DFT results

With r2SCAN, we obtain for NbPtCuZn [F-43m] a reflectivity at 450 nm of 46 %, a reflectivity at 550 nm of 55 %, a reflectivity at 633 nm of 61 % and a reflectivity at 650 nm of 63 %.